formula; theory; d(In-S) to the leaving ligand in the reactant [angstrom]; total Mayer-Wiberg bond order to the leaving ligand; relaxed force constant of the breaking bond [N/m]; Bader fragment charge of the leaving ligand before dissociation [e]; vertical electronic dissociation energy (unrelaxed fragments) [kJ mol⁻¹]
gas-phase reaction InCl2(SH) → InCl2 + SH; PBE0-D3(BJ); 2.355; 1.05; 203; -0.37; 297
the gas-phase reaction InH2(SH) → InH2 + SH; PBE0-D3(BJ); 2.391; 1.08; 179; -0.48; 343